CdZn$_{3}$SeTe$_{3}$ (space group R3m); GGA-PBEsol; hole effective mass (harmonic mean over directions): 0.178 m0; Hill-averaged shear modulus G$_{H}$: 21.65 GPa; Hill Young's modulus E$_{H}$: 56.86 GPa; C$_{11}$: 84.95 GPa; C$_{12}$: 35.95 GPa
SiGe (space group I2$_{1}$2$_{1}$2$_{1}$); GGA-PBEsol; ΔE$_{f}$: 0.01 eV per atom
HfTiSi$_{2}$C$_{4}$ (space group P3m1); GGA-PBEsol; hole effective mass (harmonic mean over directions): 1.887 m0
Nb$_{2}$GaC MAX phase, biaxially strained by -1.5% in the (0001) plane; HISS; average DOS within approximately ±0.2 eV of the Fermi level: 0.309 states/eV per atom; elastic strain energy: 7.314 meV per atom; average of the two in-plane principal stresses (tension taken as positive): -5.795 GPa